Simulation summary

Task: estimate the MACE-MPA-0 (machine-learned potential) result for L12 TiZn3 (Pm-3m).
Answer: shear modulus (Hill average) 62.51 GPa, Young's modulus (Hill average) 159.3 GPa, elastic constant C11 167.4 GPa, elastic constant C12 92.53 GPa, elastic constant C44 88.12 GPa and Poisson's ratio (Hill average) 0.274

Task: estimate the PET-OMat-S (machine-learned potential) result for CdCo₃O₄ (P3m1).
Answer: shear modulus (Hill average) 23.26 GPa, Young's modulus (Hill average) 65.31 GPa, elastic constant C11 140.3 GPa, elastic constant C12 97.77 GPa, elastic constant C13 92.41 GPa and elastic constant C33 177.6 GPa

Q: What does GFN1-xTB (tight binding) give for CaF2-type CoSi₂?
A: The shear modulus (Hill average) is 43.21 GPa, the Young's modulus (Hill average) is 119.7 GPa, the elastic constant C11 is 216.6 GPa, the elastic constant C12 is 152.0 GPa, the elastic constant C44 is 52.50 GPa and the Poisson's ratio (Hill average) is 0.385.
As measured, it has a Young's modulus of 160 GPa, a C11 of 225 GPa (single crystal, 298 K, ultrasonic), a C12 of 138 GPa (single crystal, 298 K, ultrasonic) and a C44 of 84 GPa (single crystal, 298 K, ultrasonic).

Task: estimate the RPBE result for LiAu3 (Pm-3m) (on the lattice of NiAu3).
Answer: shear modulus (Hill average) 26.98 GPa, Young's modulus (Hill average) 74.79 GPa, elastic constant C11 127.1 GPa, elastic constant C12 100.2 GPa, elastic constant C44 42.85 GPa and Poisson's ratio (Hill average) 0.386

Task: estimate the MACE-MPA-0+D3(BJ) (machine-learned potential) result for HgZn₅S₆ (P3m1).
Answer: shear modulus (Hill average) 26.15 GPa, Young's modulus (Hill average) 70.22 GPa, elastic constant C11 110.8 GPa, elastic constant C12 61.04 GPa, elastic constant C13 46.89 GPa and elastic constant C33 139.0 GPa

Task: estimate the SevenNet-0 (machine-learned potential) result for VFeCoNi (Pmmm).
Answer: shear modulus (Hill average) 43.68 GPa, Young's modulus (Hill average) 119.8 GPa, Poisson's ratio (Hill average) 0.372, longitudinal speed of sound in a polycrystal 5.084 km/s, transverse speed of sound in a polycrystal 2.298 km/s and elastic Debye temperature 344.2 K

Q: What does PET-MAD-S 1.6 (machine-learned potential) give for TaNbSi₂ (R3̄m)?
A: The shear modulus (Hill average) is 65.51 GPa, the Young's modulus (Hill average) is 172.1 GPa, the elastic constant C11 is 241.7 GPa, the elastic constant C12 is 86.30 GPa, the elastic constant C13 is 133.9 GPa and the elastic constant C33 is 194.9 GPa.

Q: What does MACE-MPA-0 (machine-learned potential) give for Ni₄GeSi₃ (R3)?
A: The shear modulus (Hill average) is 55.22 GPa, the Young's modulus (Hill average) is 149.8 GPa, the elastic constant C11 is 264.8 GPa, the elastic constant C12 is 131.6 GPa, the elastic constant C13 is 137.2 GPa and the elastic constant C33 is 230.2 GPa.